Simulation summary

PtLaAs [P6$_{3}$/mmc] / r²SCAN / interband contribution to ε$_{2}$ at 3 eV: 13 / interband contribution to ε$_{2}$ at 5 eV: 8.8
Ni$_{3}$Sc$_{2}$Si$_{4}$ [Cmce] / r²SCAN / Sc 3d PDOS at E$_{F}$ (states/eV/Sc atom): 0.70 / Ni 3d PDOS at E$_{F}$ (states/eV/Ni atom): 0.47 / Si 3p PDOS at E$_{F}$ (states/eV/Si atom): 0.23
SrRuRhB2 [I-4m2] / r²SCAN / reflectance at 450 nm: 30 % / reflectance at 550 nm: 39 % / reflectance at 633 nm: 36 % / reflectance at 650 nm: 35 %
BaSr2CaIn4 [R-3m] / r²SCAN / ρλ along the worst axis: 21.9 ×10⁻¹⁶ Ω m²
C$_{14}$H$_{12}$BrNO [P$\bar{1}$] / r2SCAN+rVV10 / per-atom electron population of the occupied N(2p) states: 3.7 / occupied N 2p band centre relative to the VBM: -5.58 eV / per-atom electron population of the occupied Br(4p) states: 5.0 / occupied Br 4p band centre relative to the VBM: -3.07 eV
FeZrScGe$_{2}$ [C2/m] / r²SCAN / net spin moment: 0.00 μ_B/atom
KSbS3 [P21] / r2SCAN+rVV10 / E$_{hull}$: 55 meV atom⁻¹ / cohesive energy per atom: 3.23 eV/atom / ρ: 3.04 g cm⁻³ / E$_{form}$ (SOC): -0.637 eV/atom
C24H34N4O6 [P-1] / r2SCAN+rVV10 / per-atom electron population of the occupied C(2p) states: 2.7 / occupied C 2p band centre relative to the VBM: -4.85 eV / per-atom electron population of the occupied H(1s) states: 0.7 / occupied H 1s band centre relative to the VBM: -5.29 eV / per-atom electron population of the occupied O(2p) states: 4.6 / occupied O 2p band centre relative to the VBM: -3.60 eV
Hf$_{2}$ON$_{2}$ [P1] / r²SCAN / electron band mass: 0.68 m_0
ZnKBP$_{2}$O$_{8}$ [C2/c] / r²SCAN / effective electron mass at 15° to the [10$\bar{1}$] direction: 0.58 m_0 / effective electron mass at 7° to the [101] direction: 0.62 m_0 / electron effective mass along [010]: 0.63 m_0
Cu$_{2}$Li$_{7}$N$_{3}$ [R$\bar{3}$m] / r²SCAN / average Bader charge of Li: 0.85 e / average Bader charge of Cu: 0.11 e / average Bader charge of N: -2.06 e
PuPb$_{3}$Na$_{2}$S$_{6}$ [C2/m] / r2SCAN+rVV10 / highest spin moment in any atom-centred sphere: 4.10 μ_B